compound; space group; functional; remark; result
Mo2 V2 W3; C2/m; r²SCAN; -; resistivity times mean free path along worst axis 9.63 ×10⁻¹⁶ Ω m²
Cr5 Cs1 Te8; C2/m; r2SCAN+rVV10; metallic, and in good metals electrons carry most of the heat; "bulk over shear modulus 1.81; longitudinal sound speed 3.41 km/s; transverse sound speed 1.92 km/s; mean sound speed 2.14 km/s; Debye temperature 211 K; minimum lattice thermal conductivity 0.44 W/(m K)"
Cr2 Cs1 O8 Th1; P-1; r2SCAN+U; -; distance to the next valence band of its spin 0.01 eV
Br1 O4 Pb1 Tc1; C2/m; r2SCAN+rVV10; -; hole mass (along c) 0.67 m_e